Calculated properties

## CsRbRuCl4Br2 (space group I-4m2)
rMS-RPBEl results
net magnetic moment: 0.22 μB/atom

## (101)-oriented Fe5PdPt4 surface (space group P4/mmm, no. 123), t_film = 10.6 Å
DFT-LDA results
net magnetic moment: 1.69 μB/atom